| compound | symmetry | case | theory | remark | result |
|---|---|---|---|---|---|
| missing O atom with H added, near the boundary of amorphous ZrO2 on amorphous Al2O3 | - | 5.2 Å into the amorphous Al2O3 from interface 1 | TASK | one site in one model; includes a wider rearrangement of the stack; its depth differs with its charge; the same calculation in HSE06 missed its lab check | Fermi level above the amorphous ZrO2 VBM at which charge states +1 and -1 have equal formation energy 4.32 eV |
| amorphous In-Ga mixed oxide with a molar In-to-Ga ratio of 2:1 | - | In atom (with a share of the trapped electrons; neighbours O at 2.09, 2.13, 2.24 and 2.31 Å; nearest metal Ga at 2.95 Å; 2.21 Å from the defect) at an O vacancy holding one H (charge -1; as H on metal; the missing O was bonded to 4 In; nearest metals In at 2.1 Å, In at 2.2 Å, In at 2.3 Å, In at 2.4 Å and Ga at 2.7 Å) | DFT (r2SCAN) | a learned potential made the glass; it may ionize in a larger cell; metals trap two of the electrons, and in HSE06 such forms are almost never as stable as charge +1 | Δns in the atomic sphere relative to the same atom without the defect 0.10 |
| vacuum-separated Hf0.5Zr0.5O2 (011) slab containing 4 cation planes and constructed from the non-centrosymmetric orthorhombic structure (space group Pca2_1) | - | polar axis c, Hf and Zr in alternate planes, with 3 H2O taken up on each face and 1 × (H⁺ taken off on the positive face and H⁺ added on the negative face) per 37 Å² cell | HSE06 on r²SCAN+rVV10 geometries | not checked against measurements; some molecules are loosely bound and turn easily; sensitive to the arrangement of H; the k-mesh can miss a band edge | P− surface electron affinity 1.56 eV |
| wurtzite AlN | P6_3mc | aluminum self-interstitial (Al_i), charge 0, Cs symmetry | RPBE at r²SCAN's lattice | - | minimum Al-N bond distance at the defect in the 72-site cell with one k-point 1.853 Å |
| the gas-phase ligand exchange SiH2I2 + Al(CH3)2Cl → SiHClI2 + AlH(CH3)2 | - | - | ωB97M-V//ωB97X-D3(BJ) | not checked against measurements | heat of reaction ΔH at 298 K 83.8 kJ mol⁻¹; molar Gibbs energy change on reaction at 100 °C and a pressure of 1 bar 82.2 kJ mol⁻¹; molar Gibbs energy change on reaction at 200 °C and a pressure of 1 bar 81.8 kJ mol⁻¹; molar Gibbs energy change on reaction at 300 °C and a pressure of 1 bar 81.4 kJ mol⁻¹; molar Gibbs energy change on reaction at 400 °C and a pressure of 1 bar 80.9 kJ mol⁻¹ |
| amorphous Ga-Zn oxide (Ga:Zn = 1:5) | - | Zn atom (bonded to 4 O at 1.94 to 2.03 Å) (the higher in coupling of 2 such), defect-free, quenched sample 5 | DFT (r2SCAN) | such values missed their lab check; a learned potential made the glass | ⁶⁷Zn quadrupolar coupling constant C_Q 23.9 MHz; η (EFG) 0.58 |
| B2Ti | P6/mmm | tin substitutional on titanium (SnTi), rich limits set by the pure elements or spontaneous vacancies, ignoring other compounds | PBEsol on r²SCAN geometries | not checked against measurements; may not be converged with the cell's size | dissolution energy of Sn from bulk Sn (Ti-rich) 7.67 eV; dissolution energy of Sn from bulk Sn (B-rich) 4.28 eV |
| amorphous Ga2O3 | - | Ga atom (bonded to 5 O; 2.10 Å from the defect) at an O vacancy (charge +2; the missing O was bonded to 4 Ga; nearest metals Ga at 2.1 Å, Ga at 2.1 Å, Ga at 2.3 Å, Ga at 2.4 Å and Ga at 3.1 Å) | DFT (r2SCAN) | such values missed their lab check; a learned potential made the glass | ⁷¹Ga C_Q 18.7 MHz; η (EFG) 0.31 |